Calculations on GaS (gallium sulfide) (R3m) with r2SCAN+rVV10 yield a layer thickness between outermost atomic planes of 4.58 Å, a lattice strain on going from bulk to free-standing monolayer of 0.0 %, a bulk interlayer spacing of 7.76 Å and a shortest interatomic distance between layers of 3.79 Å.

With r2SCAN+rVV10, we obtain for GaSe (gallium selenide) (P6₃mc) a layer thickness between outermost atomic planes of 4.75 Å, a lattice strain on going from bulk to free-standing monolayer of 0.0 %, a bulk interlayer spacing of 8.04 Å and a shortest interatomic distance between layers of 3.94 Å.

Calculations on C₃₂H₂₂Cd₂N₆O₁₄ (P1̄) with r2SCAN+rVV10 yield a layer thickness between outermost atomic planes of 12.31 Å, a bulk interlayer spacing of 9.67 Å and a shortest interatomic distance between layers of 2.34 Å.

With r2SCAN+rVV10, we obtain for Ca₆NP (C2/m) a layer thickness between outermost atomic planes of 3.44 Å, a bulk interlayer spacing of 5.90 Å and a shortest interatomic distance between layers of 4.03 Å.

With r2SCAN+rVV10, we obtain for Pt₃IrTe₈ (platinum iridium telluride) (C2/m) a layer thickness between outermost atomic planes of 2.88 Å, a lattice strain on going from bulk to free-standing monolayer of -2.9 %, a bulk interlayer spacing of 5.31 Å and a shortest interatomic distance between layers of 3.46 Å.

With r2SCAN+rVV10, we obtain for ZnAs2O4 (P21/c) a layer thickness between outermost atomic planes of 5.74 Å, a bulk interlayer spacing of 8.73 Å and a shortest interatomic distance between layers of 3.16 Å.

Calculations on AgBSe₂ (P1̄) with r2SCAN+rVV10 yield a layer thickness between outermost atomic planes of 3.68 Å, a bulk interlayer spacing of 5.26 Å and a shortest interatomic distance between layers of 3.52 Å.

Calculations on AcOSbSe₂ (P4/nmm) with r2SCAN+rVV10 yield a layer thickness between outermost atomic planes of 11.41 Å, a lattice strain on going from bulk to free-standing monolayer of -0.2 %, a bulk interlayer spacing of 14.54 Å and a shortest interatomic distance between layers of 3.44 Å.

With r2SCAN+rVV10, we obtain for GeAs (R-3m) a layer thickness between outermost atomic planes of 4.67 Å, a lattice strain on going from bulk to free-standing monolayer of -0.3 %, a bulk interlayer spacing of 7.80 Å and a shortest interatomic distance between layers of 3.82 Å.

Calculations on TlAg₂IrBr₈ (thallium silver iridium bromide) (P2/m) with r2SCAN+rVV10 yield a layer thickness between outermost atomic planes of 3.08 Å, a bulk interlayer spacing of 5.96 Å and a shortest interatomic distance between layers of 3.66 Å.

Calculations on YAlC (yttrium aluminum carbide) (Cmcm) with r2SCAN+rVV10 yield a layer thickness between outermost atomic planes of 4.00 Å, a bulk interlayer spacing of 5.70 Å and a shortest interatomic distance between layers of 2.99 Å.

With r2SCAN+rVV10, we obtain for CuCoMnTe₃ (copper cobalt manganese telluride) (P2₁/m) a layer thickness between outermost atomic planes of 3.73 Å, a bulk interlayer spacing of 6.85 Å and a shortest interatomic distance between layers of 3.84 Å.

With r2SCAN+rVV10, we obtain for Sr3ZnAl (Cmcm) a layer thickness between outermost atomic planes of 7.58 Å, a bulk interlayer spacing of 10.99 Å and a shortest interatomic distance between layers of 4.40 Å.

With r2SCAN+rVV10, we obtain for Ba6PN (C2/m) a layer thickness between outermost atomic planes of 3.95 Å, a bulk interlayer spacing of 6.88 Å and a shortest interatomic distance between layers of 4.56 Å.

Calculations on SrCaRu (C2/m) with r2SCAN+rVV10 yield a layer thickness between outermost atomic planes of 4.82 Å, a bulk interlayer spacing of 7.76 Å and a shortest interatomic distance between layers of 4.13 Å.

With r2SCAN+rVV10, we obtain for NbNi₂SeTe₂ (P2₁/m) a layer thickness between outermost atomic planes of 3.81 Å, a bulk interlayer spacing of 6.75 Å and a shortest interatomic distance between layers of 3.85 Å.